First-principles data

r²SCAN gives the H interstitial next to the H interstitial in ordered Hf0.5Zr0.5O2 (space group Pc) (polar orthorhombic phase, Hf and Zr in alternate (001) planes, charge 0, atom: Hf with 7 O at 2.08 to 2.26 Å and 1 H at 2.43 Å, 2.4 Å from the defect) a net Bader charge on Hf in the ground state of 2.65 e and a change in Hf Bader charge relative to the perfect crystal of -0.01 e.